First-principles data

* HgMg₂S₂Te [Cmc2₁]: CAM-B3LYP computed smallest valence-to-conduction band gap at the same k-point 5.130 eV
* Nb₅P₆Ta [Amm2], biaxial ε_∥ = -2%, (100) plane: PBEsol mean atomic volume 15.2 Å3/atom